Computed values

Compound & Symmetry & Case & Theory & Result \\
\hline
Cr2Ti3O8 & C2/m & on the lattice of Cu2Ti3O8 & DFT-r2SCAN & mean nearest-neighbour distance 1.955 angstrom; mean bond length between the Cr site and its 5 nearest neighbours 2.031 angstrom \\
GeBiTe3 & R-3 & in the unit cell of SiBiTe3 & HSE06+D3 & mean nearest-neighbour distance 2.660 angstrom; mean bond length between the Ge site and its 4 nearest neighbours 2.539 angstrom \\
CsSbTe2 & R3m & strained +2.4% in shear between [0001] and [11-20] & DFT-HSE06 & mean nearest-neighbour distance 3.253 angstrom; shortest Te–neighbor distance in the first coordination shell 3.081 angstrom; maximum distance from Te to its first-shell neighbors 3.102 angstrom \\
W5Al2C3 & R-3m & (11-20) in-plane biaxial strain of -4.5%, no out-of-plane cell relaxation & DFT-r2SCAN & mean nearest-neighbour distance 2.180 angstrom; shortest C–neighbor distance in the first coordination shell 2.049 angstrom; maximum distance from C to its first-shell neighbors 2.147 angstrom \\